DFT results

* RuO<sub>4</sub>* dissociation to RuO<sub>3</sub>* + O* at the (0001) surface of ruthenium: RPBE//rev-vdW-DF2 (remark: it probably has a faster way to split; the saddle is mainly another motion than the bond's breaking; further bonds break past the saddle) activation barrier from the adsorbed reactant 0.22 eV, energy of the transition state relative to the gas-phase reactant -2.63 eV
* decomposition of adsorbed SiH<sub>2</sub>OC(CF<sub>3</sub>)(CHC(CF<sub>3</sub>)(O)) to adsorbed hfac and SiH<sub>2</sub> on Ir(211), hfac: hexafluoroacetylacetonate: RPBE//rev-vdW-DF2 (remark: a pose with a barely broken bond is lower) activation barrier from the adsorbed reactant 1.06 eV
* ring opening of adsorbed cyclo[CCHCHCHCH] to CHCHCHCHC* on Mo(321): rev-vdW-DF2 (remark: this method missed its lab check; the barrier may be far too high, as the path may not begin at the reactant's lowest pose) activation barrier from the adsorbed reactant 1.06 eV
* the reaction Al(CH3CH(CH2)CH3)3* → Al(CH3CH(CH2)CH3)2* + CH3CH(CH2)CH3* on Al-terminated θ-CuAl2(001) precovered with 1.6 acac per nm², 1.83 nm² cell, acac: acetylacetonate: r²SCAN+rVV10//rev-vdW-DF2 (remark: the same calculation in rev-vdW-DF2 missed its lab check on clean surfaces' barriers; only an estimate, as no saddle converged) activation barrier from the adsorbed reactant 0.52 eV, energy of the transition state relative to the gas-phase reactant -0.70 eV
* reaction HBr* → Br* + H* on Si/Ti-terminated C54-TiSi2(131) (axes a < b < c): r²SCAN+rVV10//rev-vdW-DF2 (remark: the same calculation in rev-vdW-DF2 missed its lab check; the saddle is mainly another motion than the bond's breaking) activation barrier from the adsorbed reactant 0.02 eV, energy of the transition state relative to the gas-phase reactant -0.20 eV
* Al(CH<sub>3</sub>)Cl<sub>2</sub>* dissociation to Al(CH<sub>3</sub>)Cl* + Cl* at the (111) surface of nickel: rev-vdW-DF2 (remark: this method missed its lab check; a bond is so stretched that an adsorbate may be little more than its pieces) activation barrier from the adsorbed reactant 0.03 eV
* CCHCHCHCHCO* → CHCHCHCHC* + CO* on Rh(111): rev-vdW-DF2 (remark: this method missed its lab check) activation barrier from the adsorbed reactant 0.78 eV
* SiFCH<sub>3</sub>* → CH<sub>3</sub>* + SiF* on Ni-terminated δ-Ni<sub>2</sub>Si(100) (b < a < c): rev-vdW-DF2 (remark: this method missed its lab check) activation barrier from the adsorbed reactant 0.57 eV
* B–Cl bond cleavage in adsorbed BCl on Cu(111), leaving B* and Cl*: optB88-vdW//rev-vdW-DF2 (remark: the same calculation in rev-vdW-DF2 missed its lab check) activation barrier from the adsorbed reactant 1.62 eV
* the reaction cyclo[C(CH2CH3)(SiCl3)CHCHCHCH]* → cyclo[C(CH2CH3)(SiCl2)CHCHCHCH]* + Cl* on Ru/Si-terminated CsCl-type RuSi(110): rev-vdW-DF2 (remark: this method missed its lab check) activation barrier from the adsorbed reactant 0.55 eV, energy of the transition state relative to the gas-phase reactant -0.45 eV
* cyclo[CH(SiH)CHCHCHCH]* ⟶ (Cp)* + SiH* on NbSi<sub>2</sub>(10-12) with Si termination: RPBE//rev-vdW-DF2 activation barrier from the adsorbed reactant 0.35 eV
* breakdown of O<sub>2</sub> already adsorbed on mixed aluminum/rhodium-terminated RhAl(110) into 2 adsorbed oxygen atoms: RPBE//rev-vdW-DF2 (remark: it probably has a faster way to split) activation barrier from the adsorbed reactant 0.03 eV, energy of the transition state relative to the gas-phase reactant -0.67 eV
* dissociation of NHN* into N<sub>2</sub>* and H* on N-terminated ε-TaN(10-11): rev-vdW-DF2 (remark: this method missed its lab check) activation barrier from the adsorbed reactant 1.31 eV
* *CH<sub>2</sub>CO → *CH<sub>2</sub> + *CO on the Si-terminated (111) facet of CoSi<sub>2</sub>: rev-vdW-DF2 (remark: this method missed its lab check) activation barrier from the adsorbed reactant 1.11 eV, energy of the transition state relative to the gas-phase reactant -0.60 eV
* the reaction CH3CHCHC* → CH2CHCHC* + H* on Co/Si-terminated CoSi(100): RPBE//rev-vdW-DF2 activation barrier from the adsorbed reactant 1.26 eV
* reaction SiH3N(C(CH3)(NCH3))(CH3)* → Me-amd* + SiH3* on Sc/Si-terminated ScSi(010) (axes c < a < b), Me-amd: N,N'-dimethylacetamidinate: r²SCAN+rVV10//rev-vdW-DF2 (remark: the same calculation in rev-vdW-DF2 missed its lab check; it probably has a faster way to split) activation barrier from the adsorbed reactant 0.21 eV, energy of the transition state relative to the gas-phase reactant -2.28 eV